## Cs2Cd2SnTe4 (C2/m), (010) surface, 7.0 Å film
r2SCAN results
calculated band gap: 1.1 eV

## SrCuZnGe2 (P4/nmm)
HSE03 results
calculated band gap: 0.0 eV

## rutile tungsten dioxide
PBEsol results
calculated band gap: 0.0 eV

## CaScTaIr2, (100) thin film, about 9 Å thick
HSE06 results
calculated band gap: 0.0 eV

## V3WRu2 (Cmmm), (010)-oriented surface, 19.1 Å film
LDA results
calculated band gap: 0.0 eV

## Hf4Zr2CN5 (C2/m), (010)-oriented surface, 9.6 Å film
PBEsol results
calculated band gap: 0.0 eV

## BaPdGe3 (I4mm), (100) surface, 9.1 Å film
r²SCAN+SOC results
calculated band gap: 0.0 eV

## Rb2CuAuI2Br4 (Fmmm)
PBE0 results
calculated band gap: 1.9 eV

## Mg2PtAg2Pd (Pm)
HISS results
calculated band gap: 0.0 eV

## ScCu2Ag3 (Imm2)
MS2 results
calculated band gap: 0.0 eV

## Ta3Nb5 (Im-3m)
PBEsol results
calculated band gap: 0.0 eV

## Hf2TiTe9 (P-1)
HSE12s results
calculated band gap: 0.0 eV